Computed values

Fe_Zr defect in a free-standing 1T-ZrSe2 monolayer by r2SCAN+rVV10 (remark: depends on the cell's size; a lower bound, as the guest's own compounds aren't counted; not checked against measurements) -> defect formation energy in the neutral charge state, Zr-rich limit, bulk bcc Fe as the Fe reservoir 4.79 eV, defect formation energy in the neutral charge state, Se-rich limit, bulk bcc Fe as the Fe reservoir 0.30 eV
diamond cubic silicon (Fd-3m, no. 227), Mn_Si, charge q = 0, 2S = 3 by r2SCAN + T-matrix (remark: not checked against measurements; leaves out scattering by the defect's spin or reorientation; rough, as its electronic state depends on the k-points; sensitive to a small gap between the defect's levels) -> frequency of the lowest phonon-scattering resonance, sharp or broad, determined from scattering phase shifts 1.6 THz
wurtzite ZnO(0001) film sandwiched between Hf-terminated HfN(111) electrodes under short-circuit conditions, single-domain film of 8 cation layers, rocksalt HfN strained to the film lattice by r2SCAN+rVV10 (remark: not checked against measurements) -> min. principal electrode strain for lattice matching to the film (tensile > 0) 1.1 %, algebraically larger principal strain of the electrode made commensurate with the film (compression negative) 1.1 %
tantalum nitride (Ta5N6) (P63/mcm, no. 193), fluorine hopping between interstitial positions, HF/H2 atmosphere with 1 bar of each gas, along the fastest direction [001], extrapolated from the dilute regime assuming no compound forms by r2SCAN+rVV10 + harmonic transition-state theory on rescaled r2SCAN geometries and vibrations (remark: not checked against measurements; the real crystal is probably full of vacancies, unlike this ideal one; one saddle of the network is mostly a move of host atoms, with an assumed prefactor) -> log10 permeability in atoms/(m·s) at 100 °C -48.8, log10 permeability in atoms/(m·s) at 400 °C -19.4, log10 permeability in atoms/(m·s) at 800 °C -5.8